Computed values

Crystal  Space group  Method  Result
MnIr3  Cmmm  r2SCAN meta-GGA  Mn 3d projected DOS at the Fermi level (states/eV per Mn atom) 0.59; Ir 5d projected DOS at the Fermi level (states/eV per Ir atom) 0.91
Ag₄GaTe₅  No. 87  r2SCAN+rVV10  Ag 4d projected DOS at the Fermi level (states/eV per Ag atom) 0.16; Ga 4s projected DOS at the Fermi level (states/eV per Ga atom) 0.13; Ga 4p projected DOS at the Fermi level (states/eV per Ga atom) 0.10; Te 5s projected DOS at the Fermi level (states/eV per Te atom) 0.016; Te 5p projected DOS at the Fermi level (states/eV per Te atom) 0.71
Ba₂AuGe₃  No. 187  r2SCAN meta-GGA  Ba 5d projected DOS at the Fermi level (states/eV per Ba atom) 0.63; Au 5d projected DOS at the Fermi level (states/eV per Au atom) 0.22; Ge 4s projected DOS at the Fermi level (states/eV per Ge atom) 0.095; Ge 4p projected DOS at the Fermi level (states/eV per Ge atom) 0.87
K₂SnBi  No. 57  r2SCAN+rVV10  Sn 5s projected DOS at the Fermi level (states/eV per Sn atom) 0.040; Sn 5p projected DOS at the Fermi level (states/eV per Sn atom) 0.37; Bi 6s projected DOS at the Fermi level (states/eV per Bi atom) 0.009; Bi 6p projected DOS at the Fermi level (states/eV per Bi atom) 0.14
SrCuOSe  No. 186  r2SCAN meta-GGA  Sr 4d projected DOS at the Fermi level (states/eV per Sr atom) 0.071; Cu 3d projected DOS at the Fermi level (states/eV per Cu atom) 1.00; O 2p projected DOS at the Fermi level (states/eV per O atom) 0.50; Se 4p projected DOS at the Fermi level (states/eV per Se atom) 0.98
NiSi₃P₃  No. 4  r2SCAN meta-GGA  Ni 3d projected DOS at the Fermi level (states/eV per Ni atom) 0.57; Si 3p projected DOS at the Fermi level (states/eV per Si atom) 0.20; P 3p projected DOS at the Fermi level (states/eV per P atom) 0.16
TmCo₂Si₂  No. 139  r2SCAN meta-GGA  Tm 5d projected DOS at the Fermi level (states/eV per Tm atom) 0.41; Co 3d projected DOS at the Fermi level (states/eV per Co atom) 0.54; Si 3p projected DOS at the Fermi level (states/eV per Si atom) 0.16
Y2S  P4/nmm  r2SCAN+rVV10  Y 4d projected DOS at the Fermi level (states/eV per Y atom) 0.43; S 3p projected DOS at the Fermi level (states/eV per S atom) 0.041
ZrTaGa2  Pnma  r2SCAN meta-GGA  Zr 4d projected DOS at the Fermi level (states/eV per Zr atom) 0.60; Ta 5d projected DOS at the Fermi level (states/eV per Ta atom) 0.63; Ga 4s projected DOS at the Fermi level (states/eV per Ga atom) 0.014; Ga 4p projected DOS at the Fermi level (states/eV per Ga atom) 0.15
Cs₂Se₃S₂  No. 12  r2SCAN+rVV10  Se 4p projected DOS at the Fermi level (states/eV per Se atom) 0.089; S 3p projected DOS at the Fermi level (states/eV per S atom) 0.048
CaLa₃Al₂  No. 26  r2SCAN meta-GGA  Ca 3d projected DOS at the Fermi level (states/eV per Ca atom) 0.27; La 5d projected DOS at the Fermi level (states/eV per La atom) 1.25; La 4f projected DOS at the Fermi level (states/eV per La atom) 0.12; Al 3p projected DOS at the Fermi level (states/eV per Al atom) 0.40
B20 RhSn  -  r2SCAN meta-GGA  Rh 4d projected DOS at the Fermi level (states/eV per Rh atom) 0.28; Sn 5s projected DOS at the Fermi level (states/eV per Sn atom) 0.022; Sn 5p projected DOS at the Fermi level (states/eV per Sn atom) 0.11
AgAuZn  No. 187  r2SCAN meta-GGA  Ag 4d projected DOS at the Fermi level (states/eV per Ag atom) 0.043; Au 5d projected DOS at the Fermi level (states/eV per Au atom) 0.063; Zn 3d projected DOS at the Fermi level (states/eV per Zn atom) 0.005
BaInGeF  No. 129  r2SCAN+rVV10  Ba 5d projected DOS at the Fermi level (states/eV per Ba atom) 0.042; In 5s projected DOS at the Fermi level (states/eV per In atom) 0.076; In 5p projected DOS at the Fermi level (states/eV per In atom) 0.050; Ge 4s projected DOS at the Fermi level (states/eV per Ge atom) 0.006; Ge 4p projected DOS at the Fermi level (states/eV per Ge atom) 0.29; F 2p projected DOS at the Fermi level (states/eV per F atom) 0.003
Zr2InN  Cmcm  r2SCAN meta-GGA  Zr 4d projected DOS at the Fermi level (states/eV per Zr atom) 0.84; In 5s projected DOS at the Fermi level (states/eV per In atom) 0.042; In 5p projected DOS at the Fermi level (states/eV per In atom) 0.23; N 2p projected DOS at the Fermi level (states/eV per N atom) 0.12
Hf₄CoSi  No. 124  r2SCAN meta-GGA  Hf 5d projected DOS at the Fermi level (states/eV per Hf atom) 1.03; Co 3d projected DOS at the Fermi level (states/eV per Co atom) 0.97; Si 3p projected DOS at the Fermi level (states/eV per Si atom) 0.16